First-principles data

At the hybrid DFT (HSE06) level, a Ga vacancy near the interface of SiO2 on polar GaN (3.9-Å depth in GaN relative to interface 2, (000-1) (N-polar) GaN face adjoining SiO2, bonded to 4 N atoms) (remark: one site in one model; shallow levels aren't counted; the defect moves or rebonds away from this site) shows a stable charge state q at EF = EV (GaN) of 4 e and a most stable defect charge when the Fermi energy is at the bottom of the GaN conduction band of -3 e.
According to LAK ΔSCF on r2SCAN geometries, an O atom (neighbours Ga at 1.86 Å (which has 4 O), Ga at 1.98 Å (6 O), In at 2.19 Å (6 O); 2.5 Å from the defect) at interstitial H (charge -1; as H on metal; nearest metals In at 1.8 Å, Zn at 2.5 Å, Ga at 2.9 Å, In at 3.1 Å and Ga at 3.1 Å) in a-InGaZnO4 model prepared by cooling at 3 K/ps (remark: not checked against measurements; a learned potential made the glass; usually not the lowest form at this charge; includes a lasting rearrangement of the glass; without the cell's charged background, about 0.2 eV higher per unit of positive charge) has an O 1s core-level shift (CLS) from the mean O binding energy in the pristine film of -0.44 eV.